Crystal; Case; Theory; Remark; Closest bonding distance of adsorbate Sn to surface Cu [Å]; Closest bonding distance of adsorbate N to surface Cu [Å]; Largest change in d(Sn–N) from the free to the adsorbed molecule [Å]; Largest change in d(C–N) from the free to the adsorbed molecule [Å]
Sn(NMe2)4 adsorbed on bare Cu(111); molecularly adsorbed at 0.67 per nm²; r²SCAN+rVV10; "partly dissociated, with a bond stretched by over 18%; at best metastable, as a reacted form is lower in r2SCAN+rVV10"; 2.70; 2.01; 0.368; -0.011